* CuGaPCl (R3m, rhombohedral), +4.5% uniaxial strain along [0001], other dimensions held: PBE mean distance to the nearest neighbour 2.331 Å, shortest distance from P to its first shell of neighbours 2.219 Å, longest distance from P to its first shell of neighbours 2.342 Å
* TaPt3S6Se2 (P2/m, monoclinic), +2% biaxial strain in the (100) plane: GFN1-xTB (tight binding) calculated band gap 0.00 eV
* PbSi3Ge4 (Pm, monoclinic): PBE energy of formation 0.17 eV per atom
* K3NaCr2O8 (P-3m1), +2% biaxial strain in the (10-10) plane, other dimensions held: PBEsol (remark: doubtful) hole mass (harmonic mean over directions) 4.165 m_e
* ScSbO4 (I-4, tetragonal): PBEsol density 2.429 g/cm³, mean distance to the nearest neighbour 1.890 Å, lattice constant a 6.022 Å, lattice constant c 8.697 Å, mean distance from the Sb site to its 4 nearest neighbours 1.877 Å
* ordered Zr0.5Ti0.5Si2 (F222, orthorhombic): r2SCAN density of states within about 0.2 eV of the Fermi level 0.330 states/eV per atom
* Ge3C (P63mc, hexagonal): GFN1-xTB (tight binding) bulk modulus 93 GPa
* KGe3P3 (Pmc21), +1.2% biaxial strain in the (001) plane: LDA energy relative to the unstrained cell 1.496 meV/atom, mean in-plane stress, positive in tension 0.886 GPa
* ScPb2TaO6 (Pmm2, orthorhombic), -2% uniaxial strain along [001]: MACE-MPA-0 (machine-learned potential) volume 14.1 Å³ per atom
* InAgS (Pmmm, orthorhombic), at 15 GPa: PBEsol density of states within about 0.4 eV of the Fermi level 0.329 states/eV per atom
* InBN2 (R3m, rhombohedral): MACE-MPA-0 (machine-learned potential) elastic constant C11 27.76 GPa, elastic constant C12 329.5 GPa, elastic constant C13 90.82 GPa, elastic constant C33 415.2 GPa, elastic constant C44 63.60 GPa
* In3Ga2P2As3 (R3m, rhombohedral): GFN1-xTB (tight binding) volume 25.3 Å³ per atom
* Al3B5N8 (Pmm2), at 1 GPa: rev-vdW-DF2 lattice constant a 2.701 Å, lattice constant b 6.113 Å, lattice constant c 9.687 Å, density 2.564 g/cm³, mean distance to the nearest neighbour 1.524 Å
* Li2NbSbO6 (R3, rhombohedral), R3 order with 54% unlike pairs: SevenNet-0 (machine-learned potential) volume 12.3 Å³ per atom
* γ-TiAl (P4/mmm), at 6 GPa: LDA density of states within about 0.2 eV of the Fermi level 0.891 states/eV per atom, mean Fermi velocity 3.729 10⁵ m/s
* W3Mo (P2/m), -0.8% biaxial strain in the (100) plane: PBE density of states within about 0.2 eV of the Fermi level 0.493 states/eV per atom, mean Fermi velocity 7.298 10⁵ m/s, energy relative to the unstrained cell 3.319 meV/atom, mean in-plane stress, positive in tension -4.189 GPa